Computed values

Formula  Case  Method  Minimum nonbonded N(ads)···H(surf) distance [Å]  Maximum change in Hf–N bond length upon adsorption [Å]  Maximum change in C–H bond length upon adsorption [Å]
Hf(NMe2)4 adsorbed on Ge(111), with one H on each top Ge atom  coverage 0.80 per nm², intact  r²SCAN+rVV10  2.65  0.010  0.010